Formula, Symmetry, Case, Method, Remark, Result
Lu3NbO7, "P-1, no. 2", free carriers (electrons), HSE06 with spin–orbit coupling, -, Seebeck coefficient at 600 K and a carrier concentration of 1e+18 cm⁻³ -716 uV/K; Seebeck coefficient at 600 K and a carrier concentration of 1e+19 cm⁻³ -518 uV/K; Seebeck coefficient at 600 K and a carrier concentration of 1e+20 cm⁻³ -321 uV/K; Seebeck coefficient at 600 K and a carrier concentration of 1e+21 cm⁻³ -136 uV/K
BiZnO3, "R3, no. 146", free carriers (electrons), HSE06 with spin–orbit coupling, -, Seebeck coefficient at 600 K and a carrier concentration of 1e+18 cm⁻³ -579 uV/K; Seebeck coefficient at 600 K and a carrier concentration of 1e+19 cm⁻³ -381 uV/K; Seebeck coefficient at 600 K and a carrier concentration of 1e+20 cm⁻³ -194 uV/K; Seebeck coefficient at 600 K and a carrier concentration of 1e+21 cm⁻³ -60 uV/K
NbFeP, "Pnma, no. 62", holes, r2SCAN with spin–orbit coupling, "The undoped crystal's own electrons and holes change the coefficient by 10 μV/K or more up to 10²¹ per cm³ at 300 K, up to 10²¹ at 600 K and up to 10²¹ at 900 K, and the second set's often at heavier doping and lower temperature too. Those values, of which some even have their sign reversed, hang on the overlap, and on giving electrons and holes the same relaxation time. r2SCAN can close a real gap", Seebeck coefficient at 600 K and a carrier concentration of 1e+18 cm⁻³ -3 uV/K; Seebeck coefficient at 600 K and a carrier concentration of 1e+19 cm⁻³ -3 uV/K; Seebeck coefficient at 600 K and a carrier concentration of 1e+20 cm⁻³ -3 uV/K; Seebeck coefficient at 600 K and a carrier concentration of 1e+21 cm⁻³ 0 uV/K
Ca3AlAs3, "Pnma, no. 62", holes, r2SCAN with spin–orbit coupling, "The undoped crystal's own electrons and holes change the coefficient by 10 μV/K or more up to 10¹⁸ per cm³ at 900 K, and the second set's often at heavier doping and lower temperature too. Those values hang on the gap, and on giving electrons and holes the same relaxation time. r2SCAN usually makes a gap too narrow. HSE06 gives these bands a gap of 1.26 eV", Seebeck coefficient at 600 K and a carrier concentration of 1e+18 cm⁻³ 559 uV/K; Seebeck coefficient at 600 K and a carrier concentration of 1e+19 cm⁻³ 364 uV/K; Seebeck coefficient at 600 K and a carrier concentration of 1e+20 cm⁻³ 189 uV/K; Seebeck coefficient at 600 K and a carrier concentration of 1e+21 cm⁻³ 71 uV/K
K2NaInAs2, "Ibam, no. 72", free carriers (electrons), HSE06 with spin–orbit coupling, -, Seebeck coefficient at 600 K and a carrier concentration of 1e+18 cm⁻³ -343 uV/K; Seebeck coefficient at 600 K and a carrier concentration of 1e+19 cm⁻³ -162 uV/K; Seebeck coefficient at 600 K and a carrier concentration of 1e+20 cm⁻³ -64 uV/K
CsRb2PdF5, "P4/mbm, no. 127", free carriers (electrons), HSE06 with spin–orbit coupling, "The electrons are so heavy that they may hop rather than move in bands, which the calculation assumes", Seebeck coefficient at 600 K and a carrier concentration of 1e+18 cm⁻³ -800 uV/K; Seebeck coefficient at 600 K and a carrier concentration of 1e+19 cm⁻³ -602 uV/K; Seebeck coefficient at 600 K and a carrier concentration of 1e+20 cm⁻³ -402 uV/K; Seebeck coefficient at 600 K and a carrier concentration of 1e+21 cm⁻³ -197 uV/K
Zr3WN6, "Cmc21, no. 36", holes, r2SCAN with spin–orbit coupling, -, Seebeck coefficient at 600 K and a carrier concentration of 1e+18 cm⁻³ 734 uV/K; Seebeck coefficient at 600 K and a carrier concentration of 1e+19 cm⁻³ 536 uV/K; Seebeck coefficient at 600 K and a carrier concentration of 1e+20 cm⁻³ 338 uV/K; Seebeck coefficient at 600 K and a carrier concentration of 1e+21 cm⁻³ 151 uV/K
ordered CaSe0.25S0.75, "P4/mmm, no. 123", holes, r2SCAN with spin–orbit coupling, -, Seebeck coefficient at 600 K and a carrier concentration of 1e+18 cm⁻³ 591 uV/K; Seebeck coefficient at 600 K and a carrier concentration of 1e+19 cm⁻³ 395 uV/K; Seebeck coefficient at 600 K and a carrier concentration of 1e+20 cm⁻³ 210 uV/K; Seebeck coefficient at 600 K and a carrier concentration of 1e+21 cm⁻³ 80 uV/K